crystal  symmetry  system  method  remark  substitution energy [eV]
WMo3S2Se6  Pmm2  Fe substituting for Mo (site 2 of 3), 1 in 6  SevenNet-0 (machine-learned potential)  doubtful: it includes the strain energy of another functional's geometry  2.00